Simulation summary

AgAl₃As₂Te₂ (#115), +0.8% biaxial strain in the (100) plane by DFT-r2SCAN => lattice constant c 12.51 Å, density 4.585 g/cm³, mean distance to the nearest neighbour 2.562 Å, shortest distance from Ag to its first shell of neighbours 2.787 Å, longest distance from Ag to its first shell of neighbours 2.792 Å, strain normal to the (100) plane -0.522 %
MgCdPbZnSe₄ (#82), +1% uniaxial strain along [110] by DFT-r2SCAN => lattice constant c 11.68 Å, density 5.234 g/cm³, mean distance to the nearest neighbour 2.562 Å, shortest distance from Se to its first shell of neighbours 2.459 Å, longest distance from Se to its first shell of neighbours 2.950 Å, mean transverse strain -0.491 %
ZnSiAs₂ (#160), -1% biaxial strain in the (11-20) plane by DFT-r2SCAN => lattice constant c 19.09 Å, density 4.692 g/cm³, mean distance to the nearest neighbour 2.345 Å, shortest distance from Si to its first shell of neighbours 2.275 Å, longest distance from Si to its first shell of neighbours 2.485 Å, strain normal to the (11-20) plane 0.846 % [experimental value: unstrained ZnSiAs2 (chalcopyrite, I-42d): density = 4.69 g/cm³ (pycnometric)]
Al₂Se₂Te (#109), -3% uniaxial strain along [100] by DFT-r2SCAN => lattice constant c 10.88 Å, density 3.970 g/cm³, mean distance to the nearest neighbour 2.445 Å, shortest distance from Te to its first shell of neighbours 2.553 Å, longest distance from Te to its first shell of neighbours 2.571 Å, mean transverse strain 0.570 %
Ba₂AuO₂Cl (#166), +2% biaxial strain in the (11-20) plane by DFT-r2SCAN => lattice constant c 29.57 Å, density 5.623 g/cm³, mean distance to the nearest neighbour 2.419 Å, shortest distance from Cl to its first shell of neighbours 3.358 Å, longest distance from Cl to its first shell of neighbours 3.885 Å, strain normal to the (11-20) plane -1.953 %
Mg₂CuAlSe₄ (#121), -3% biaxial strain in the (100) plane by DFT-HSE06 => lattice constant c 11.14 Å, density 4.007 g/cm³, mean distance to the nearest neighbour 2.439 Å, shortest distance from Se to its first shell of neighbours 2.390 Å, longest distance from Se to its first shell of neighbours 2.544 Å, strain normal to the (100) plane 3.779 %
Sr₄Te₃ (#166), -1% uniaxial strain along [11-20] by DFT-r2SCAN => lattice constant c 46.14 Å, density 4.215 g/cm³, mean distance to the nearest neighbour 3.326 Å, shortest distance from Te to its first shell of neighbours 3.320 Å, longest distance from Te to its first shell of neighbours 3.348 Å, mean transverse strain 0.260 %
NiAuPb2 (P-3m1), -3.6% biaxial strain in the (10-10) plane by DFT-r2SCAN => lattice constant c 5.115 Å, density 13.06 g/cm³, mean distance to the nearest neighbour 2.639 Å, shortest distance from Pb to its first shell of neighbours 2.719 Å, longest distance from Pb to its first shell of neighbours 2.938 Å, strain normal to the (10-10) plane 4.986 %
BaCu3 (R-3m) by DFT-r2SCAN (remark: doubtful: two programs disagree under PBEsol) => lattice constant c 16.46 Å
tetragonal PbTiO3 (P4mm) by DFT-r2SCAN (remark: doubtful: two programs disagree under PBEsol) => lattice constant c 4.486 Å, shortest distance from O to its first shell of neighbours 1.741 Å [experimental value: a = 3.9, c = 4.142 Å (tetragonal perovskite, 298 K, X-ray powder diffraction)]
MgInAlTe₄ (#82), +2% uniaxial strain along [100] by DFT-r2SCAN => lattice constant c 12.27 Å, density 4.646 g/cm³, mean distance to the nearest neighbour 2.690 Å, shortest distance from Te to its first shell of neighbours 2.637 Å, longest distance from Te to its first shell of neighbours 2.824 Å, mean transverse strain -0.646 %
Sn₂CGe (#186), -3.6% biaxial strain in the (10-10) plane by DFT-r2SCAN => lattice constant c 12.74 Å, density 6.357 g/cm³, mean distance to the nearest neighbour 2.288 Å, shortest distance from Ge to its first shell of neighbours 2.499 Å, longest distance from Ge to its first shell of neighbours 2.555 Å, strain normal to the (10-10) plane 2.786 %